- a free-standing (001) film of 6 cation layers cut from polar orthorhombic (Pca21) Hf0.5Zr0.5O2, polar axis c, Hf and Zr in alternate planes, with 1 HF taken up on each face per 26 Å² cell, faces named by its polarization as cut: HSE06 on r2SCAN+rVV10 geometries (remark: not checked against measurements; the film left that phase as it relaxed, and what it became depends on the search; sensitive to the arrangement of H; the k-mesh can miss a band edge) depth of the conduction band minimum below the vacuum level of the positive polar face 2.58 eV, P− surface electron affinity 2.96 eV